Computed values

HSE06 gives cubic In3SeS3 [#217] a computed energy band gap of 0.0 eV.
HSE06 gives RbLi6TaO6 [R-3m] a computed energy band gap of 6.1 eV.
r2SCAN gives Sc2PtGe [Amm2] a computed energy band gap of 0.0 eV.
HSE06 predicts that Cu2B2TeS3 [C2] has a computed energy band gap of 2.1 eV.
HSE06 predicts that rhombohedral In3VO6 [#148] has a computed energy band gap of 1.8 eV.
HSE06 gives orthorhombic CsLuMgTe3 [#63] a computed energy band gap of 2.5 eV.
HSE06+D3 predicts that tetragonal AgCd2AlTe4 [#121] has a computed energy band gap of 2.0 eV.
r2SCAN+rVV10 gives cubic Ba6ZrO8 [#225] a computed energy band gap of 2.9 eV.